Computed values

Calculations on the As_Si-Oᵢ associate in alpha-quartz SiO₂ (P3₂21) (charge 0, spin 1/2, about C1 symmetry, nucleus: O with 1 Si at 1.62 Å and 1 As at 1.78 Å, 2.2 Å from the atom with the most spin) with HSE06 yield a ¹⁷O A-tensor eigenvalue of smallest magnitude of 12.8 MHz, a ¹⁷O principal hyperfine coupling constant (middle by magnitude) of 13.7 MHz, a principal component of A(¹⁷O) with the largest absolute value of -78.1 MHz and a core spin-polarisation contribution to A_iso(¹⁷O) of 24.9 MHz.